- Ti diffusing along the Σ11 (113)[1-10] STGB of fcc Cu: DFT (r2SCAN) (remark: this method missed its lab check) segregation energy relative to the most stable site in bulk Cu (negative = favourable) -0.17 eV